Simulation summary

Ag2RaGeS4 (I222) by derived from a search for surface states (r²SCAN) (remark: may differ on a face or cut of like energy) => bulk bandgap retention at the surface with a semilocal functional 100 %
Al2ZnAs2Te (Pca2_1) by derived from a search for surface states (r²SCAN) => bulk bandgap retention at the surface with a semilocal functional 100 %
InZnMg3SbTe4 (Cm) by derived from a search for surface states (r²SCAN) (remark: may differ on a face or cut of like energy) => bulk bandgap retention at the surface with a semilocal functional 95 %
Al2Be3ZnAg2Te8 (P-4) by derived from a search for surface states (r²SCAN+rVV10) (remark: may differ on a face or cut of like energy) => bulk bandgap retention at the surface with a semilocal functional 83 %
SbO5As (P2_12_12_1) by derived from a search for surface states (r²SCAN) (remark: may differ on a face or cut of like energy) => bulk bandgap retention at the surface with a semilocal functional 58 %
Al6Be8Mg3Ge2N16 (C2/m) by derived from a search for surface states (r²SCAN) => bulk bandgap retention at the surface with a semilocal functional 99 %
AlIn2P3 (Cmc2_1) by derived from a search for surface states (r²SCAN) (remark: may differ on a face or cut of like energy) => bulk bandgap retention at the surface with a semilocal functional 100 %
Be2MgTe3 (Cc) by derived from a search for surface states (r²SCAN+rVV10) (remark: may differ on a face or cut of like energy) => bulk bandgap retention at the surface with a semilocal functional 93 %
MgSiAs2 (Pna2_1) by derived from a search for surface states (r²SCAN) (remark: may differ on a face or cut of like energy) => bulk bandgap retention at the surface with a semilocal functional 80 %
Al4MgAs4Te (P2_1) by derived from a search for surface states (r²SCAN) (remark: may differ on a face or cut of like energy) => bulk bandgap retention at the surface with a semilocal functional 87 %
InAl2As3 (Cmc21) by derived from a search for surface states (r²SCAN) (remark: may differ on a face or cut of like energy) => bulk bandgap retention at the surface with a semilocal functional 97 %
Mg2CaAsP (Pnma) by derived from a search for surface states (r²SCAN) => bulk bandgap retention at the surface with a semilocal functional 68 %
BeSi4O9 (P-1) by derived from a search for surface states (r²SCAN) (remark: may differ on a face or cut of like energy) => bulk bandgap retention at the surface with a semilocal functional 99 %
PoO4Te (Ima2) by derived from a search for surface states (r²SCAN+rVV10) (remark: may differ on a face or cut of like energy) => bulk bandgap retention at the surface with a semilocal functional 87 %
ordered MgTe0.5Se0.5 (P-4m2) by derived from a search for surface states (r²SCAN+rVV10) (remark: may differ on a face or cut of like energy) => bulk bandgap retention at the surface with a semilocal functional 91 %
Al6Ag2AsP3S4 (Pmc2_1) by derived from a search for surface states (r²SCAN) => bulk bandgap retention at the surface with a semilocal functional 98 %
LuAuO2 (R-3m) by derived from a search for surface states (r²SCAN) => bulk bandgap retention at the surface with a semilocal functional 99 %
Be2MgSe3 (Imm2) by derived from a search for surface states (r²SCAN+rVV10) (remark: may differ on a face or cut of like energy) => bulk bandgap retention at the surface with a semilocal functional 96 %
AlZn2AgTe4 (I-42m) by derived from a search for surface states (r²SCAN+rVV10) (remark: may differ on a face or cut of like energy) => bulk bandgap retention at the surface with a semilocal functional 100 %
AlSb (F-43m) by derived from a search for surface states (r²SCAN+rVV10) => bulk bandgap retention at the surface with a semilocal functional 62 %
CdMgCa3O5 (Cm) by derived from a search for surface states (r²SCAN) => bulk bandgap retention at the surface with a semilocal functional 84 %
ordered CuAlTe1.5Se0.5 (P222_1) by derived from a search for surface states (r²SCAN) (remark: may differ on a face or cut of like energy) => bulk bandgap retention at the surface with a semilocal functional 81 %
BaMg3Ga2Ge2O10Cl2 (P21/m) by derived from a search for surface states (r²SCAN) => bulk bandgap retention at the surface with a semilocal functional 97 %
ordered BaGe1.25Si0.75O5 (P1) by derived from a search for surface states (r²SCAN) (remark: a learned potential puts a cut that couldn't be used 0.34 J/m² lower) => bulk bandgap retention at the surface with a semilocal functional 67 %
ordered In0.5Al0.5Se (C2/c) by derived from a search for surface states (r²SCAN+rVV10) => bulk bandgap retention at the surface with a semilocal functional 100 %
Bi2Ge2O7 (C2/m) by derived from a search for surface states (r²SCAN) (remark: may differ on a face or cut of like energy) => bulk bandgap retention at the surface with a semilocal functional 100 %
ZnAl2P2S (Pmn21) by derived from a search for surface states (r²SCAN) => bulk bandgap retention at the surface with a semilocal functional 96 %
ordered Mg3As1.5P0.5 (Ia-3) by derived from a search for surface states (r²SCAN) => bulk bandgap retention at the surface with a semilocal functional 96 %
ordered In3AsSe2.5S0.5 (P1) by derived from a search for surface states (r²SCAN+rVV10) => bulk bandgap retention at the surface with a semilocal functional 100 %
GaTlTe2 (C2/c) by derived from a search for surface states (r²SCAN) => bulk bandgap retention at the surface with a semilocal functional 100 %
Nd3AsSe3 (P2_13) by derived from a search for surface states (r²SCAN+rVV10) (remark: may differ on a face or cut of like energy; 4f levels left out) => bulk bandgap retention at the surface with a semilocal functional 100 %
MgBeTe2 (I-42d) by derived from a search for surface states (r²SCAN+rVV10) (remark: may differ on a face or cut of like energy) => bulk bandgap retention at the surface with a semilocal functional 100 %